Computed values

At the hybrid DFT (HSE06) level, ZnSn2BeTe4 (C2/m, no. 12) shows a calculated band gap of 0.00 eV.
At the DFT-PBEsol level, AgNaSe (Cmme, no. 67) shows a volume per atom of 26.7 A^3/atom.